Computed values

compound  system  method  remark  isotropic component of the aluminum-27 hyperfine interaction [MHz]  axial part b of the aluminum-27 hyperfine interaction (A∥ = A_iso + 2b) [MHz]
aluminium nitride  C on the N site paired with O on the N site (CN–ON), charge +1, spin 1/2, about C1 symmetry, nucleus: Al with 3 N at 1.88 to 1.90 Å and 1 C at 1.95 Å, 1.95 Å from the atom with the most spin  r2SCAN on HSE06 geometries  the isotropic part lacks core polarization  -25.3  1.29
α-aluminium oxide  Mo on the Al site (MoAl), charge -1, spin 1, about C3 symmetry, nucleus: Al with 6 O at 1.85 to 2.00 Å, 3.57 Å from the atom with the most spin, mean of 3 alike  hybrid DFT (HSE06)  the isotropic part lacks core polarization  6.12  0.67